Calculated properties

| Crystal | Space group | System | Method | Remark | Nb site-projected magnetic moment inside the PAW augmentation sphere, defect charge 0 [μ_B] | Nb site-projected magnetic moment inside the PAW augmentation sphere, defect charge -1 [μ_B] |
|---|---|---|---|---|---|---|
| ordered Sc0.125Al0.875N | Cm, No. 8 | Nb_Al center, ordered alloy, Wyckoff position 2a, coordinated by 4 N at an average distance of 1.91 Å | r2SCAN | the spin is unsure | 1.24 | 0.57 |